First-principles data

BaCu<sub>2</sub>S<sub>3</sub> (Immm, No. 71) was studied in r2SCAN, where its barium electric field gradient (V<sub>zz</sub>) equals 11.9 ×10²¹ V/m², its barium electric field gradient (EFG) asymmetry parameter equals 0.45, its size of the Ba NMR quadrupolar coupling C<sub>Q</sub> equals 67.7 MHz, its highest ν<sub>NQR</sub>(Ba) equals 35.0 MHz, its copper electric field gradient (V<sub>zz</sub>) equals 6.34 ×10²¹ V/m² and its copper electric field gradient (EFG) asymmetry parameter equals 0.29.

Within r2SCAN, HfRu<sub>4</sub>Sn<sub>3</sub> (I4/mmm, No. 139) is found to have an average atomic basin volume of hafnium from Bader analysis of 12.4 Å3, an average atomic basin volume of ruthenium from Bader analysis of 18.0 Å3 and an average atomic basin volume of tin from Bader analysis of 15.6 Å3.

Within r2SCAN, LaCmZr2O7 (Imma) is found to have a m<sub>e</sub>* along b of 0.74 m₀, an effective electron mass in the c direction of 0.82 m₀ and an a-axis electron effective mass of 0.89 m₀.

BaAu<sub>2</sub>Zn<sub>3</sub> (P6/mmm, No. 191) was studied in r2SCAN, where its energy width ΔE of the hyperbolic window equals 0.00 eV and its average interband dielectric loss factor ε″ over the 800–2500 nm band equals 49.

Within r2SCAN, HfIrPdGa (F-43m) is found to have an imaginary part of the interband dielectric function at 3 eV of 12 and an imaginary part of the interband dielectric function at 5 eV of 14.

Within r2SCAN, MnCoB<sub>2</sub> (Pmn2<sub>1</sub>, No. 31) is found to have a G of 161 GPa, an elastic modulus (E) of 401 GPa, a Poisson's ratio of 0.24, a volumetric mass density of 7.02 g/cc, a bulk modulus of elasticity of 256 GPa and an A^U of 0.30.

Within r2SCAN, Hf<sub>5</sub>Si<sub>3</sub>N (P6<sub>3</sub>/mcm, No. 193) is found to have an average atomic basin volume of hafnium from Bader analysis of 13.7 Å3, an average atomic basin volume of silicon from Bader analysis of 21.7 Å3 and an average atomic basin volume of nitrogen from Bader analysis of 11.6 Å3.

Within r2SCAN, CaYPdAg (F-43m, No. 216) is found to have a formation enthalpy of -0.52 eV/atom.

C7H7CuINO (P212121) was studied in r2SCAN+rVV10, where its single-crystal elastic constant C11 equals 21.9 GPa, its single-crystal elastic constant C12 equals 5.8 GPa, its single-crystal elastic constant C13 equals 8.1 GPa, its single-crystal elastic constant C22 equals 18.4 GPa, its single-crystal elastic constant C23 equals 11.4 GPa and its single-crystal elastic constant C33 equals 23.5 GPa.

Y<sub>3</sub>HfAl<sub>8</sub> (R3m, No. 160) was studied in r2SCAN, where its density of states at the Fermi level with spin-orbit coupling equals 0.37 per eV per atom and its E<sub>coh</sub> (SOC) equals 4.45 eV/atom.

Y4Ni3Pd (Pm) was studied in r2SCAN, where its Y-4d N(E<sub>F</sub>) per eV per Y atom equals 0.89, its Ni-3d N(E<sub>F</sub>) per eV per Ni atom equals 0.33 and its Pd-4d N(E<sub>F</sub>) per eV per Pd atom equals 0.11.

γ-ZrH (P42/mmc) was studied in r2SCAN, where its Zr-4d N(E<sub>F</sub>) per eV per Zr atom equals 0.76 and its H-1s N(E<sub>F</sub>) per eV per H atom equals 0.005.